DFT results

## Hg5SSeTe3 in R3m
Stillinger-Weber (force field) results
VRH shear modulus G: 16.13 GPa
Hill-averaged Young's modulus: 43.50 GPa
elastic modulus C11: 71.18 GPa
elastic modulus C12: 37.53 GPa
elastic modulus C13: 34.61 GPa
elastic modulus C33: 74.74 GPa

## Mg4S2SeTe in C2/m
DFT-PBEsol results
E_form: -1.22 eV per atom